Simulation summary

a (021)-oriented K$_3$Zr(SO$_4$)F$_5$·H$_2$O surface (No. 14) (K-terminated, with H beneath) was studied in r²SCAN, where its displacement of surface potassium atoms away from the middle of the slab equals -1.23 angstrom. The (21-31) surface of Y6AsO12 (R-3) (ending in O over O and 2 O) was studied in r²SCAN, where its displacement of surface oxygen atoms away from the middle of the slab equals -0.24 angstrom. Within r2SCAN+rVV10, a (100)-oriented C$_6$H$_8$Cl$_2$CuN$_2$ surface (No. 12) (H$_2$Cl-terminated, with 2 H beneath) is found to have a displacement of surface chlorine atoms away from the middle of the slab of 0.00 angstrom. a (010)-oriented In2 Ir1 Nd1 surface (No. 63) (Nd-terminated, with 2 In beneath) was studied in r²SCAN, where its displacement of surface neodymium atoms away from the middle of the slab equals -0.21 angstrom. The (101) surface of RuO2 (P42/mnm) (ending in O over Ru) was studied in r²SCAN, where its displacement of surface oxygen atoms away from the middle of the slab equals -0.09 angstrom. a (110)-oriented Co2 Rh1 Si2 Y1 surface (No. 74) (terminated by a half layer of Rh, with Si beneath) was studied in r²SCAN, where its displacement of surface rhodium atoms away from the middle of the slab equals -0.26 angstrom. Within r2SCAN+U, a (01-12)-oriented Co1 F6 Ru1 surface (No. 148) (terminated by a half layer of F, with 2 F, CoRu, 2 F, 2 F and 2 F beneath) is found to have a displacement of surface fluorine atoms away from the middle of the slab of 0.02 angstrom. The (100) surface of SmAgAs2 (P4/nmm) (ending in SmAgAs2 over SmAgAs2) was studied in r²SCAN, where its displacement of surface samarium atoms away from the middle of the slab equals -0.24 angstrom and its displacement of surface silver atoms away from the middle of the slab equals -0.02 angstrom. Within r²SCAN, a (110)-oriented Ba1 Mn3 O6 surface (No. 12) (BaO-terminated, with 2 O beneath) is found to have a displacement of surface barium atoms away from the middle of the slab of -0.11 angstrom and a displacement of surface oxygen atoms away from the middle of the slab of -0.21 angstrom. a (101)-oriented Ni4 W1 surface (No. 87) (Ni-terminated, with Ni and W beneath) was studied in r²SCAN, where its displacement of surface nickel atoms away from the middle of the slab equals -0.12 angstrom. The (0001) surface of Ba4Mn3ScO12 (R-3m) (ending in half a plane of Sc over 3 O) was studied in r²SCAN, where its displacement of surface scandium atoms away from the middle of the slab equals -0.28 angstrom. Within r²SCAN, a (110)-oriented chalcopyrite cadmium silicon diphosphide surface (P-terminated, with CdSi beneath) is found to have a displacement of surface phosphorus atoms away from the middle of the slab of 0.30 angstrom. Within r2SCAN+rVV10, the (100) surface of ThTe (Pm-3m) (ending in half a plane of Te over Th) is found to have a displacement of surface tellurium atoms away from the middle of the slab of -0.08 angstrom. Within r²SCAN, a (101)-oriented La2 Ni2 Zn1 surface (No. 71) (terminated by a half layer of Zn, with La beneath) is found to have a displacement of surface zinc atoms away from the middle of the slab of -0.39 angstrom. a (001)-oriented Cl4 Cs2 Yb1 surface (No. 139) (Cl-terminated, with Cs beneath) was studied in r2SCAN+rVV10 (remark: The ionisation energy lies outside the usual range, so it may be wrong), where its displacement of surface chlorine atoms away from the middle of the slab equals 0.00 angstrom. Within r²SCAN, a (001)-oriented O7 Pb4 Rb2 surface (No. 2) (Pb-terminated, with Pb and O beneath) is found to have a displacement of surface lead atoms away from the middle of the slab of 0.09 angstrom. Within r²SCAN, a (110)-oriented Mo5 W4 surface (No. 139) (WMo$_2$-terminated, with W$_2$Mo beneath) is found to have a displacement of surface tungsten atoms away from the middle of the slab of -0.09 angstrom and a displacement of surface molybdenum atoms away from the middle of the slab of -0.08 angstrom. Within r²SCAN, a (110)-oriented Ba3 Ir2 La1 O9 surface (No. 15) (terminated by Ba$_2$O (out of Ba$_2$Ir$_2$O), with O, a half layer of O, 2 Ir (out of Ba$_2$Ir$_2$O) and 2 O beneath) is found to have a displacement of surface barium atoms away from the middle of the slab of -0.30 angstrom and a displacement of surface oxygen atoms away from the middle of the slab of -0.10 angstrom. a (101)-oriented Al1 Au1 V1 surface (No. 129) (Al-terminated, with V beneath) was studied in r²SCAN, where its displacement of surface aluminum atoms away from the middle of the slab equals -0.30 angstrom. a (010)-oriented Bi3 Ca2 Zn2 surface (No. 12) (Bi3 Ca2 Zn2-terminated, with Bi3 Ca2 Zn2 beneath) was studied in r2SCAN+rVV10, where its displacement of surface bismuth atoms away from the middle of the slab equals 0.22 angstrom. a (100)-oriented Au2 Ga2 Sr1 surface (No. 129) (Au2 Ga2 Sr1-terminated, with Au2 Ga2 Sr1 beneath) was studied in r²SCAN, where its displacement of surface strontium atoms away from the middle of the slab equals -0.08 angstrom and its displacement of surface gold atoms away from the middle of the slab equals -0.13 angstrom. The (10-11) face of strontium digermanide (SrGe$_2$) (No. 164) (Ge-terminated, with Sr beneath) was studied in r²SCAN, where its displacement of surface germanium atoms away from the middle of the slab equals -0.14 angstrom. Within r2SCAN+U, a (110)-oriented Ba3 Co1 O9 Ru2 surface (No. 63) (terminated by a half layer of Ba$_2$Co$_2$, with O beneath) is found to have a displacement of surface barium atoms away from the middle of the slab of -0.13 angstrom and a displacement of surface cobalt atoms away from the middle of the slab of -0.56 angstrom. a (111)-oriented Co1 O6 Sb1 Sr2 surface (No. 12) (terminated by 2 O, with O beneath) was studied in r2SCAN+U, where its displacement of surface oxygen atoms away from the middle of the slab equals -0.15 angstrom. Within r2SCAN+U, a (100)-oriented Ba1 Ni1 O8 S2 surface (No. 12) (O-terminated, with O and S beneath) is found to have a displacement of surface oxygen atoms away from the middle of the slab of 0.13 angstrom. The (001) face of copper(II) hexafluorotitanate (CuTiF$_6$) (No. 2) (terminated by a half layer of Cu, with 3 F beneath) was studied in r²SCAN, where its displacement of surface copper atoms away from the middle of the slab equals -2.24 angstrom. Within r2SCAN+rVV10, a (021)-oriented F5 Mn1 surface (No. 62) (terminated by a half layer of F, with F, 2 F, Mn, 2 F, a half layer of F and F beneath) (remark: The electron affinity lies outside the usual range, so it may be wrong) is found to have a displacement of surface fluorine atoms away from the middle of the slab of -0.66 angstrom. the (110) BaSrMnWO₆ surface (F4̄3m) (2 O termination above BaSrMnWO₂) was studied in r2SCAN+U, where its displacement of surface oxygen atoms away from the middle of the slab equals -0.15 angstrom. Within r2SCAN+rVV10, the (10-11) surface of CsSmS2 (R-3m) (ending in half a plane of Cs over S) is found to have a displacement of surface cesium atoms away from the middle of the slab of 0.34 angstrom. Within r²SCAN, the (110) face of clinoenstatite (magnesium metasilicate) (No. 14) (terminated by 2 O, with 2 Mg beneath) is found to have a displacement of surface oxygen atoms away from the middle of the slab of 0.05 angstrom. Within r²SCAN, a (100)-oriented θ-CuGa$_2$ surface (terminated by a half layer of Ga, with Cu beneath) is found to have a displacement of surface gallium atoms away from the middle of the slab of -0.14 angstrom. a (010)-oriented Al4 Y5 surface (No. 12) (Al4 Y5-terminated, with Al4 Y5 beneath) was studied in r²SCAN, where its displacement of surface aluminum atoms away from the middle of the slab equals -0.16 angstrom.